| Crystal | System | Theory | Remark | Total electron ionization cross section at 100 eV [Å²] | Total electron ionization cross section at 200 eV [Å²] | Total electron ionization cross section at 500 eV [Å²] | Total electron ionization cross section at 1000 eV [Å²] |
|---|---|---|---|---|---|---|---|
| gaseous SiMeBr3 | name: tribromo(methyl)silane | binary-encounter-Bethe (BEB) theory on Hartree-Fock orbitals with an ωB97M-V threshold | not checked against measurements | 15.8 | 12.0 | 6.75 | 4.02 |